[HSE] 4H-carborundum, substitutional O impurity at the C site neighboring a substitutional O impurity at the C site, 4H polytype, charge +1, spin 1/2, on the hexagonal site of C and the hexagonal site of C, about C1 symmetry, nucleus: Si with 4 C at 1.87 to 1.88 Å, 3.01 Å from the atom with the most spin (remark: this charge is never the stable one): Voronoi atomic spin population ρ = 0.029 electrons, integrated s spin density inside the atomic PAW sphere = 0.004 electrons, p-projected spin magnetization within the atom's PAW sphere = 0.009 electrons, d-orbital spin population in the atom's PAW sphere = 0.005 electrons